* As-doped a-Ti0.50Si0.50/Si contact (sample 14, dopant on Si site 4 in plane 3, with 4 Si neighbors): HSE06 + SOC energy of segregation from the bulk -0.912 eV, electron SBH shift -0.0847 eV
* In for Si in plane 2 (site 4, with 4 Si as neighbours) at a contact of amorphous Ti0.33Si0.67 on Si, sample 3: PET-MAD (a learned potential, unrelaxed) energy of segregation from the bulk -0.437 eV